First-principles data

HSE06 run on silicon, oxygen interstitial paired with the fluorine interstitial (O_i–F_i), charge 0, spin 1/2, about Cs symmetry, nucleus: Si with 3 Si at 2.31 to 2.33 Å and 1 F at 2.40 Å, with the most spin (remark: this charge is never the stable one) finished: net spin on the atom (in its Voronoi cell) = 0.383 electrons, net s spin on the atom (in its PAW sphere) = 0.017 electrons, net p spin on the atom (in its PAW sphere) = 0.134 electrons, net d spin on the atom (in its PAW sphere) = 0.003 electrons